Calculated properties

According to r²SCAN, CaY<sub>2</sub>Rh<sub>2</sub> in P4/mbm has an interband part of Im ε(ω) at a photon energy of 3 eV of 13 and an interband part of Im ε(ω) at a photon energy of 5 eV of 5.8.
According to r²SCAN, MgIn3Ga2 in C2/m has an interband part of Im ε(ω) at a photon energy of 0.5 eV of 187, an interband part of Im ε(ω) at a photon energy of 0.75 eV of 128, an interband part of Im ε(ω) at a photon energy of 1 eV of 85, an interband part of Im ε(ω) at a photon energy of 1.25 eV of 64, an interband part of Im ε(ω) at a photon energy of 1.5 eV of 48 and an interband part of Im ε(ω) at a photon energy of 2 eV of 27.